Computed values

Compound; Space group; System; expt.; Theory; Result
molybdomenite (lead selenite); -; -; formation enthalpy -537.6 kJ/mol (monoclinic, 298 K); r2SCAN+rVV10; formation energy -1.16 eV per atom
CsKHfO₃; Cc; -; -; HSE06; computed band gap 5.27 eV
LaTiO3F; Pnma; -; -; HSE06; computed least direct gap 5.46 eV
YBeCCl; Pmmn; -; -; HSE06+D3; volume 14.8 Å³ per atom
beta-ZrSi; Cmcm; -; ZrSi (Pnma): density 5.6 g/cm³; PBE; "density 5.59 g/cm³; energy above competing phases -93 meV/atom; cohesive energy 6.32 eV/atom; states at Fermi level 0.26 per eV per atom"
Lu2O2ICl; P4mm; -; -; HSE06; computed least direct gap 4.48 eV
MgZn5O6; Cmmm; -; -; r2SCAN; "density 5.01 g/cm³; energy above competing phases 49 meV/atom; cohesive energy 3.99 eV/atom"
PdCl2; Immm; -; PdCl2 (phase not stated): formation enthalpy -41 kcal/mol (298 K); r2SCAN+rVV10; formation energy -0.67 eV per atom
LaZn₂Ga₂; I4/mmm; temperature: 300; -; PET-MAD, anharmonic (SCPH), static frequency at 300 K, on a structure that the potential relaxed and DFT didn't; static frequency of the lowest optical mode at Γ at 300 K by SCPH in a learned potential 51 cm⁻¹
Ti₂CCl₂; R3̄m; -; -; r2SCAN+rVV10; computed band gap 0.00 eV
Cs₂AgPdI₅; P4/mmm; -; -; r2SCAN+rVV10; volume 40.7 Å³ per atom
NiHfS2; P3m1; temperature: 600, doping: 21; -; a constant relaxation time in r2SCAN with spin-orbit coupling; "Seebeck coefficient with 10²¹ electrons per cm³ at 600 K from the bands alone -159 μV/K; Seebeck coefficient with 10²¹ holes per cm³ at 600 K from the bands alone 44 μV/K"
ScTiTaO6; P42nm; -; -; r2SCAN; net magnetic moment 0.00 μB per atom
KMn₂AsS; I4mm; -; -; r2SCAN; computed band gap 0.81 eV
Li₃Tl; Fm3̄m; -; -; r2SCAN; formation energy -0.26 eV per atom
V₂GeC; P6₃/mmc; -; density 6.5 g/cm³; r2SCAN; "density 6.60 g/cm³; energy above competing phases -20 meV/atom; cohesive energy 5.75 eV/atom; states at Fermi level 0.62 per eV per atom"
VMnGe; Pnma; -; -; r2SCAN; net magnetic moment 0.67 μB per atom
aluminum tantalate; P3₁21; -; -; r2SCAN+rVV10; static dielectric constant 4.7
Hf4C3Cl2; P-3m1; -; -; r2SCAN+rVV10; volume 15.3 Å³ per atom
Li₂CdBr₄; Pmn2₁; -; -; r2SCAN+rVV10; static dielectric constant 5.0
Pb₂NbS₂; R3m; -; -; r2SCAN+rVV10; formation energy -0.81 eV per atom
1T-platinum diselenide; P3̄m1; -; PtSe2 (1T, P-3m1): band gap 0.62 eV (film, bilayer, scanning tunneling spectroscopy); HSE06; computed band gap 0.17 eV
Lu₂ZrSb₂; P4/nmm; -; -; r2SCAN+rVV10; "density 8.88 g/cm³; energy above competing phases 5 meV/atom; cohesive energy 5.16 eV/atom; states at Fermi level 0.50 per eV per atom"
Zn₄Sb₂O₉; P3̄c1; -; -; r2SCAN; mean electron effective mass 0.25 electron masses
lanthanum arsenate; I4₁/a; -; -; r2SCAN; "highest vibration at Γ, without the longitudinal shift 829 cm⁻¹; strongest Raman line between 700 and 1400 cm⁻¹ 829 cm⁻¹; scattering efficiency of the strongest Raman line between 700 and 1400 cm⁻¹ 187.6 10⁻⁹ per cm and steradian; scattering efficiency of all the Raman lines between 700 and 1400 cm⁻¹, longitudinal ones aside 288.9 10⁻⁹ per cm and steradian; share of the strongest Raman line between 700 and 1400 cm⁻¹ in the spectrum's area 31 %"
Li₂BeSiS₄; I4̄2m; -; -; LDA; "depth of absorption at 30.4 nm by TDDFT 377.7 nm; depth of absorption at 58.4 nm by TDDFT 20.0 nm; reflectance at 30.4 nm by TDDFT 0.20 %; reflectance at 58.4 nm by TDDFT 9.5 %; depth of absorption at 30.4 nm over that at 58.4 nm 18.8"
LiRh₂Sn; Fm3̄m; -; -; PBEsol; computed band gap 0.00 eV
NaBr2; I4/mmm; -; -; r2SCAN+rVV10; formation energy -1.09 eV per atom
CsLiHfF6; P312; -; -; r2SCAN; volume 18.5 Å³ per atom
AgPO3; P212121; -; -; r2SCAN+rVV10; net magnetic moment 0.00 μB per atom
HgBeCl₃; P1̄; -; -; HSE06; computed least direct gap 3.96 eV
Sr₄Pb₄TeBr₁₄; Imm2; -; -; HSE06+D3; net magnetic moment 0.00 μB per atom